Simulation summary

| Formula | Space group | Case | Theory | Result |
|---|---|---|---|---|
| monoclinic TiZn2Al5 | C2/m | (010) biaxial strain, ε = -2% | PBEsol+DMFT | max. long-lived d moment (PM state) 0.104 Bohr magnetons; largest instantaneous d-shell magnetic moment 1.673 Bohr magnetons; quasiparticle mass enhancement 1/Z 1.067 |
| rhombohedral Y3C2 | R-3m | at 0.5 gigapascals | mBEEF | DOS near EF (about ±0.2 eV) 0.263 states/eV per atom |
| orthorhombic FeMoB2 | Amm2 | - | optB88-vdW | net magnetic moment μ 0.46 μB per atom |
| AlGaS2Te | Pmm2 | +1.5% shear strain between [100] and [001] | r²SCAN | calculated band gap 2.61 eV |
| monoclinic Ni2VPO7 | Cm | magnetic ordering: 120° spiral | PBEsol+U | calculated band gap 2.09 eV |
| orthorhombic Ir3Pd5 | Cmmm | - | r²SCAN | mass per unit volume 15.71 g/cm^3; nearest-neighbor distance averaged over all atoms 2.706 Å; unit-cell parameter a 7.786 Å; lattice constant b 7.790 Å; c lattice constant 3.863 Å; minimum distance from Pd to any other atom 2.712 Å |
| tetragonal Sc2AuAl | P4/mmm | - | HSE06 | elastic constant C33 116.4 GPa; elastic constant C44 72.58 GPa |
| In3GaAs2Sb2 | Pmm2 | - | r²SCAN | ΔHf -0.28 eV per atom |
| AuS2Cl | C2221 | +1% uniaxial strain along [100] | rev-vdW-DF2 | mean atomic volume 24.6 Å³ per atom |
| orthorhombic K3SbO4 | Imm2 | - | GGA-PBEsol | ΔHf -1.55 eV per atom |
| tetragonal Nb6MoPd | I4/mmm | - | MACE-MPA-0 (machine-learned potential) | min. optical phonon freq. at Γ (imag. as negative) 109.8 cm⁻¹ |
| Nb15V | Cmmm | +6.75% shear strain between [001] and [100] | r²SCAN | DOS near EF (about ±0.4 eV) 1.340 states/eV per atom; shear stress 1.189 GPa |
| monoclinic Zr2Ti2MoC4 | Cm | (001) biaxial strain, ε = -3% | r²SCAN | unit-cell parameter a 9.627 Å; lattice constant b 4.448 Å; c lattice constant 6.948 Å; mass per unit volume 6.496 g/cm^3; nearest-neighbor distance averaged over all atoms 2.109 Å; smallest first-neighbour distance of carbon 2.057 Å |
| orthorhombic V2SSe3 | Pmm2 | lattice fixed to that of Mo2SSe3 | rVV10 | DOS near EF (about ±0.4 eV) 0.399 states/eV per atom; spin polarization near the Fermi level -23.10 %; largest local spin magnetic moment μ_spin 0.927 Bohr magnetons |
| rhombohedral MoH3F3 | R3m | - | HSE06+D3 | CBM effective mass 2.59 m0 |
| rhombohedral Hf2VS6 | R-3 | - | LDA | net magnetic moment μ 0.11 μB per atom |